Task: estimate the PET-OMat-S (machine-learned potential) result for intermetallic Zr3Rh2PdAl3 [P-62m].
Answer: shear modulus (Hill average) 48.70 GPa, Young's modulus (Hill average) 130.4 GPa, elastic constant C11 197.7 GPa, elastic constant C12 88.24 GPa, elastic constant C13 122.8 GPa and elastic constant C33 152.7 GPa

Q: What does PET-OMAD-S+D3(BJ) (machine-learned potential) give for Mg3SSe2 [P3m1]?
A: The shear modulus (Hill average) is 12.32 GPa, the Young's modulus (Hill average) is 34.24 GPa, the elastic constant C11 is 73.09 GPa, the elastic constant C12 is 43.72 GPa, the elastic constant C13 is 37.95 GPa and the elastic constant C33 is 81.50 GPa.